Compound, Space group, Method, Volume [Å^3/atom]
TaGe, F-43m, r2SCAN, 24.6
Zn2Cd3MgTe3Se3, No. 8, HSE06, 29.6
RuZr4, No. 2, r2SCAN, 20.7
AlZn2Rh3, No. 65, r2SCAN, 13.2
Cu5Ag, No. 65, PET-OMAD-S (machine-learned potential), 12.2
dimolybdenum carbide, No. 166, PET-OMat-S (machine-learned potential), 12.5
ZrHfS3Se, No. 12, rVV10, 23.7
Zn5SrBa4, No. 123, PBEsol, 30.9